Calculated properties

Q: What does r²SCAN give for Hf<sub>2</sub>Ti<sub>4</sub>NiSb (Pm, #6) (+1.6% (100) biaxial strain)?
A: The computed energy band gap is 0.00 eV.

Q: What does PET-OMat-S (machine-learned potential) give for ZrCoNiZn (F222) (remark: doubtful: it relaxed to a cell whose proportions differ from the given one's by over 8%)?
A: The lowest q = 0 optical phonon frequency ν<sub>opt</sub> (minus sign if imaginary) is 154.9 cm⁻¹.

Task: estimate the GGA-PBEsol result for Cr<sub>2</sub>PtCu (P4/mmm, #123).
Answer: cell volume per atom 12.7 A^3/atom

Task: estimate the r²SCAN result for RhAgNiAl<sub>5</sub> (P3m1, #156) (2 GPa).
Answer: relative change in volume ΔV/V<sub>0</sub> -1.476 %